DFT results

Calculations on dissociative electron capture by gaseous RuCl(CO) to form the RuCl⁻ anion and neutral CO with r2SCAN-D4//ωB97X-D3(BJ) (remark: not checked against measurements; a ground state's spin is unsure) yield a thermochemical threshold energy at 0 K of 0.76 eV. Calculations on the etch step *RhCl + *Cl → RhCl2(g) (the Rh is an adatom, and takes Cl from the terrace) on Rh(111) with its terrace covered by 6.0 Cl per nm² (in-plane supercell area: 0.99 nm2) with rev-vdW-DF2//r2SCAN+rVV10 (remark: not checked against measurements; another form of the site takes a further ligand with no barrier; its electronic state is in doubt; other bonds change too; r2SCAN+rVV10's magnetism here may be an artefact; the open-shell product is less sure) yield a reaction energy (to the separated products) of 3.08 eV. Calculations on the asymmetric 40.5° grain boundary (5 -14 3)/(-5 -13 6) (Σ23) in fluorite CoSi2 with r2SCAN + Landauer transport (remark: this method missed its lab check on pure metals' clean boundaries; a lower structure may exist; may depend on the cell's size) yield a specific resistance of 2.39 fΩ m², a mean electron reflection probability (incident from the (5 -14 3) grain) of 65.5 %, a mean electron reflection probability (incident from the (-5 -13 6) grain) of 66.0 % and a Landauer conductance per area of 0.2749 ×10¹⁵ S/m². With r²SCAN, we obtain for a Zn atom (bonded to 4 O; 2.37 Å from the defect) at an O vacancy holding one H (charge +1; as H on metal; the missing O was bonded to 1 In and 3 Zn; nearest metals Zn at 1.8 Å, In at 2.1 Å, Zn at 2.4 Å, Zn at 2.4 Å and In at 3.6 Å) in amorphous oxide with a metal composition of In:Ga:Zn = 5:1:6 (remark: such values missed their lab check; a learned potential made the glass) a quadrupole coupling C_Q of ⁶⁷Zn of 26.6 MHz and a field-gradient asymmetry η of 0.21. With r2SCAN+rVV10//rev-vdW-DF2, we obtain for the dissociation of adsorbed CH₃C(N)CHO into adsorbed CH₃C(CH)N and O on Cu(111) (remark: the same calculation in rev-vdW-DF2 missed its lab check) an activation barrier from the adsorbed reactant of 1.93 eV. With r2SCAN+rVV10, we obtain for O₃ adsorbed on the (0001) face of β-Si₃N₄ carrying 6.0 × 10¹⁴ cm⁻² OH and 6.0 × 10¹⁴ cm⁻² NH (intact molecule, surface coverage 0.67 nm^-2) (remark: the gap nearly closes, so it's sensitive to the cell and method; the surface is metastable, as it has a lower form) a deformation energy of the surface of 0.02 eV, a deformation energy of the adsorbate of 0.00 eV, an interaction energy of the deformed adsorbate and surface of -0.41 eV, a nonlocal dispersion term of the adsorption energy of -0.16 eV, a zero-point energy change on adsorption of 0.03 eV and a highest harmonic wavenumber of the adsorbate of 1200 cm-1. With HSE06 on r2SCAN geometries, we obtain for SnO2 (P42/mnm) with Ge on 6.25% of the Sn sites (1.7×10²¹ cm⁻³) (periodic array of neutral dopants, at the undoped r2SCAN lattice, no spin-orbit coupling) (remark: not checked against measurements) a number of free carriers per dopant in the host's bands of 0.00, a calculated band gap of the undoped host of 2.827 eV and a calculated gap between the doped cell's filled and empty bands (at the sampled k-points) of 2.631 eV. With r2SCAN+rVV10//rev-vdW-DF2, we obtain for SiH₃I_ads → SiH₂I_ads + H_ads on silicon-terminated NiSi₂(111) (remark: not checked against measurements) a reaction energy (each species adsorbed separately) of -1.02 eV. With PBEsol ΔSCF on HSE06 geometries, we obtain for an O atom (bonded to 1 Si at 1.60 Å and 1 Zr at 2.06 Å with an angle of 103°; 2.6 Å from the defect's centre; 0.9 Å into the amorphous SiO2 from the interface) at interstitial H (charge -1; 1.1 Å into the orthorhombic Hf0.5Zr0.5O2 from the interface) in a stack of (100)-oriented orthorhombic Hf₀.₅Zr₀.₅O₂ on amorphous SiO₂ (remark: atoms' shifts narrowly missed their lab check; one small model of the interface; the alloy is an ordered stand-in) a core-level O 1s binding-energy shift (relative to the same atom without the defect) of -0.21 eV, an initial-state part of the O 1s shift (relative to the same atom without the defect) of -0.17 eV and a final-state (screening) part of the O 1s shift (relative to the same atom without the defect) of -0.04 eV. With r2SCAN ΔSCF on r2SCAN+rVV10 geometries, we obtain for a Zr atom (bonded to 4 N) of gaseous tetrakis(diethylamido)zirconium (Zr(NEt2)4) (isolated-molecule calculation) (remark: its lab check passed, but lacked some of these elements; its calibration, in a metal, may not carry over; less sure for a transition metal in a compound) a core-level Zr 3d5/2 binding energy (from the vacuum level, calibrated to one measured line) of 185.09 eV. Calculations on an O atom (bonded to 1 In, 1 Ga and 1 Zn; 3.48 Å from the defect) at interstitial H (charge -1; as a hydroxyl; nearest metals Zn at 2.5 Å, Zn at 2.5 Å, Zn at 3.2 Å, Ga at 3.6 Å and In at 3.6 Å) in low-density a-InGaZnO₄ (ρ = 4.75 g/cm³) with LAK on r2SCAN geometries (remark: such values missed their lab check; a learned potential made the glass; metals trap two of the electrons, and in HSE06 such forms are almost never as stable as charge +1) yield a quadrupole coupling C_Q of ¹⁷O of 4.19 MHz. Calculations on interstitial C in rutile MgF2 in P42/mnm with r2SCAN with HSE06 band edges (remark: a lower state may be missing) yield a zero phonon line (hole capture at charge -1) of 7.09 eV, a relaxation energy (hole capture at charge -1) of 1.85 eV, a mean phonon energy (hole capture at charge -1) of 69 meV, a lower bound on the Huang Rhys factor (hole capture at charge -1) of 26.9, a classical barrier to nonradiative capture (hole capture at charge -1) of 3.71 eV and an emission width at 300 K (hole capture at charge -1) of 0.90 eV.